Calculated properties

GGA-PBEsol run on w-AlN, uniaxial strain ∥ [112̄0]: +1.6% finished: lowest optical-branch frequency at the BZ center (negative for an imaginary mode) = 235.2 cm⁻¹, average high-frequency dielectric constant = 4.580; vs observed: unstrained AlN (P63mc): electronic permittivity = 4.6
GFN1-xTB (tight binding) run on MnP-type NiSi (space group Pnma), biaxial ε∥ = +1%, (001) plane (remark: doubtful: it relaxed to a cell whose proportions differ from the given one's by over 8%) finished: lowest optical-branch frequency at the BZ center (negative for an imaginary mode) = 66.16 cm⁻¹